{"formula": "KTaO3/Ag0.5K0.5TaO3 heterojunction, coherently strained to (001)-oriented KTaO3", "xc": "a dielectric-dependent hybrid+SOC", "valence band step from Ag0.5K0.5TaO3 to KTaO3 [eV]": -0.275, "theoretical E_g(KTaO3) [eV]": 3.775, "theoretical E_g(Ag0.5K0.5TaO3) [eV]": 3.576}
{"formula": "largely disordered Lu3Ta on amorphous HfO2 with 2 O/nm² between them", "xc": "r2SCAN with HSE06 band edges", "remark": "a learned potential made the glass; doubtful", "p-type Schottky barrier [eV]": 4.595}
{"formula": "PtCoO2(01-12)/ZnSiAs2(101) stack", "xc": "r2SCAN+rVV10", "closest atomic contact across the interface [Å]": 1.93, "interfacial dipole energy [eV]": 0.47}
{"formula": "MgF2(110)/Cu2CdSnTe4(001) stack", "xc": "r2SCAN+rVV10", "interface separation energy [J/m2]": 0.31, "closest atomic contact across the interface [Å]": 2.28, "interfacial dipole energy [eV]": -0.36}
{"formula": "Si2N2O(010) (sinoite type)/Ag(111) interface", "xc": "r2SCAN+rVV10 with HSE06 band edges", "n-type Schottky barrier [eV]": 4.29}
{"formula": "crystalline Mo3AlN4 on an a-Al2O3 substrate", "xc": "r2SCAN", "remark": "a learned potential made the glass", "work function of the separated electrode [eV]": 3.406, "rigid work of separation [J/m2]": 1.629}
{"formula": "LaH2 on AlGaN2(000-1)", "xc": "r2SCAN with HSE06 band edges", "remark": "this method failed its lab check", "n-type Schottky barrier [eV]": 1.55, "p-type Schottky barrier [eV]": 2.63}
{"formula": "CdSnAs2(100)/AgAlSe2(101) stack", "xc": "r2SCAN+rVV10", "interface separation energy [J/m2]": 0.55, "closest atomic contact across the interface [Å]": 2.41, "interfacial dipole energy [eV]": -0.83}
{"formula": "RuO2(110) (rutile type)/Mo(110) interface", "xc": "r2SCAN+rVV10", "interfacial distance [Å]": 1.24}
{"formula": "vertical W0.75Mo0.25Te2/WTeSe heterostructure of monolayers", "xc": "r2SCAN+rVV10 with HSE06 band edges", "remark": "this method failed a lab check: barrier for holes", "valence band step from W0.75Mo0.25Te2 to WTeSe [eV]": -0.526}
{"formula": "bilayer CrP2S7", "xc": "r2SCAN+rVV10", "k_n [GPa/nm]": 32.0, "in-plane interlayer spring constant per unit area (k_∥) [GPa/nm]": 6.8, "z_min(upper-layer nuclei) − z_max(lower-layer nuclei) [Å]": 2.689}
{"formula": "LaScO3(100) (orthorhombic perovskite type)/Nb(110) interface", "xc": "r2SCAN+rVV10", "remark": "this method failed a lab check: a work of adhesion's change between two substrates", "work of interfacial separation per unit area [J/m2]": 2.04, "work of adhesion (capped at twice the metal surface energy) [J/m2]": 2.04, "Young contact angle θ_Y [degrees]": 100}
{"formula": "IrSi on top of 3C-SiC(110)", "xc": "r2SCAN", "interfacial energy σ [J/m2]": 1.65}
{"formula": "C2/m TaTe2(20-1) on Fm-3m Co(110)", "xc": "r2SCAN+rVV10", "interface separation energy [J/m2]": 1.41, "closest atomic contact across the interface [Å]": 2.44, "contact potential difference Φ(TaTe2) − Φ(Co) [eV]": 0.20}
{"formula": "MgF2(100)/Xe(100) heterojunction", "xc": "r2SCAN+rVV10 with HSE06 band edges", "valence band step from Xe to MgF2 [eV]": -3.50, "conduction band step from Xe to MgF2 [eV]": -0.84}
{"formula": "NiGa on top of InP(001)", "xc": "r2SCAN with HSE06 band edges", "remark": "this method failed a lab check: a barrier's change between two contacts on one III–V crystal; this method failed a lab check: a barrier's change between two nitrides or other such compounds on Si or Ge", "n-type Schottky barrier [eV]": 0.43, "p-type Schottky barrier [eV]": 0.91}
{"formula": "In0.5Al0.5As/In0.75Ga0.25As on InP(001)", "xc": "HSE06+SOC", "conduction band step from In0.5Al0.5As to In0.75Ga0.25As [eV]": -0.643, "valence band step from In0.75Ga0.25As to In0.5Al0.5As [eV]": -0.338, "theoretical E_g(In0.5Al0.5As) [eV]": 1.429, "theoretical E_g(In0.75Ga0.25As) [eV]": 0.448}
{"formula": "As2Te3(100)/HfSe3(001) heterojunction", "xc": "r2SCAN+rVV10 with HSE06 band edges", "valence band step from HfSe3 to As2Te3 [eV]": 0.73, "conduction band step from HfSe3 to As2Te3 [eV]": 0.57}
{"formula": "SnO(001)/cubic ZnS(100) stack", "xc": "r2SCAN+rVV10", "interface separation energy [J/m2]": 0.57, "closest atomic contact across the interface [Å]": 2.86, "interfacial dipole energy [eV]": -0.97}
{"formula": "Ga0.5625Al0.4375N/Ga0.1875Al0.8125N heterojunction, coherently strained to (0001)-oriented AlN", "xc": "HSE06+SOC", "conduction band step from Ga0.5625Al0.4375N to Ga0.1875Al0.8125N [eV]": 0.523, "theoretical E_g(Ga0.5625Al0.4375N) [eV]": 4.265, "theoretical E_g(Ga0.1875Al0.8125N) [eV]": 5.180}
{"formula": "GaN/Ga0.5625Al0.4375N heterojunction, coherently strained to (0001)-oriented AlN", "xc": "HSE06+SOC", "conduction band step from GaN to Ga0.5625Al0.4375N [eV]": 0.524, "theoretical E_g(GaN) [eV]": 3.325, "theoretical E_g(Ga0.5625Al0.4375N) [eV]": 4.265}
{"formula": "Y5Ge3 on top of O-terminated diamond(110)", "xc": "r2SCAN with HSE06 band edges", "remark": "this method failed its lab check", "n-type Schottky barrier [eV]": 3.15, "p-type Schottky barrier [eV]": 2.15}
{"formula": "Pnma MoO3(100) on P21/m Zn3Mo2O9(001)", "xc": "r2SCAN+rVV10", "interface separation energy [J/m2]": 0.33, "closest atomic contact across the interface [Å]": 2.53, "interfacial dipole energy [eV]": 0.31}
{"formula": "Fm-3m LaH2(110) on P-4m2 AlInAs2(112) [zincblende (110)]", "xc": "r2SCAN+rVV10", "closest atomic contact across the interface [Å]": 2.78, "interfacial dipole energy [eV]": -2.21}